Calculated properties

| compound | symmetry | case | observed | theory | remark | result |
|---|---|---|---|---|---|---|
| Sr2Ti2O5 | P4/mmm | - | - | r2SCAN | the magnetic order is undecided | largest atomic moment 0.20 μB; magnetisation 0.04 T; size of the spin polarisation at Fermi level 55 %; lead of parallel spins over the best other order 2 meV per magnetic atom |
| tetragonal AlBeMgAgTe4 | I-4 | temperature: 300, carriers: holes, doping: 19 | - | r2SCAN's bands with HSE06's correction to the gap (with spin-orbit coupling) | - | computed band gap with spin-orbit coupling 2.63 eV |
| NaTh2Si6N11 | P4bm | (001) surface | - | r2SCAN | may be polar | surface energy 1.9 J/m² |
| tetragonal As2TeO8 | P4_1 | - | - | AMSET (on r2SCAN's bands) | - | mobility of electrons in the photodiode 68.1 cm²/(V s); mobility of holes in the photodiode 4.5 cm²/(V s) |
| MgZr7O15 | P-1 | - | - | r2SCAN | - | net moment 0.0 μB per atom |
| tetragonal GaInZn2Li2P4 | P-4m2 | - | - | Boltzmann equation in r2SCAN | - | share of the lattice thermal conductivity that is tunnelling between modes at 300 K by the Boltzmann equation in r2SCAN 1.56 %; mean width of the phonons, as a share of their frequency, at 300 K by the Boltzmann equation in r2SCAN 1.82 % |
| tetragonal TaScCN | P4/nmm | - | - | r2SCAN | - | energy of formation -1.4 eV per atom |
| triclinic Be6Ge2SiO12 | P-1 | temperature: 300 | - | r2SCAN | - | lattice thermal conductivity along c at 300 K by the Boltzmann equation in r2SCAN 31.65 W/(m K) |
| ζ-Nb2O5 | - | - | Nb2O5 (amorphous): band gap = 3.4 eV | HSE06 | - | computed band gap 4.1 eV |
| tetragonal BeZn2Se2Br2 | P-4m2 | - | - | HSE06 | - | computed band gap 3.9 eV |
| cubic nickel phosphide (NiP3) | Im-3 | - | - | isotropic Eliashberg theory in r2SCAN | - | superconducting temperature by isotropic Eliashberg theory 4.8 K |
| Sc2CS | R-3m | - | - | r2SCAN | - | density 3.65 g/cm³; energy above competing phases -62 meV/atom; cohesive energy 6.20 eV/atom; states at Fermi level 0.03 per eV per atom |
| triclinic sodium nickel oxide (Na2Ni3O7) | P-1 | - | - | r2SCAN+U+rVV10 | - | computed least direct gap 1.31 eV |
| tetragonal terbium indium germanide (Tb2InGe2) | P4/mbm | - | - | r2SCAN | - | shear modulus 37 GPa; Young's modulus 96 GPa |
| monoclinic potassium lithium silicide (K3LiSi4) | P2_1/c | - | - | r2SCAN | - | volume 30 Å³ per atom |
| trigonal ZnB4N4 (0001) surface | P-3m1 | - | - | r2SCAN | - | work function 4.0 eV |